First-principles data

K2SnF8 (potassium tin fluoride) in C2/m, #12 | DFT (r2SCAN) | mean K Bader volume 21.1 Å3 | mean Sn Bader volume 9.2 Å3 | mean F Bader volume 16.7 Å3
Nb2ZnIn in I4/mmm | DFT (r2SCAN) | NN Nb–Nb separation 2.83 Å | nearest-neighbour Zn–In distance 2.83 Å
K3CdH5 (potassium cadmium hydride) in I4/mcm, #140 | DFT (r2SCAN) | effective mass of conduction electrons within the a–b plane 0.86 m0 | m_e* along c 0.53 m0
RbLiUTe3 (rubidium lithium uranium telluride) in Cmcm, #63 | hybrid DFT (HSE06) | calculated smallest direct band-gap energy E_g,dir 1.88 eV